Calculated properties

Within r²SCAN, the (010) surface of GdHg5 (Cmmm) is found to have an Ead (intact NH3, r2SCAN) of -0.22 eV.
Within r²SCAN, the magnesium palladium silicide MgPd6Si4 (P-6m2) is found to have a formation energy E_f of the most favorable swap defect between two different elements of 1.55 eV.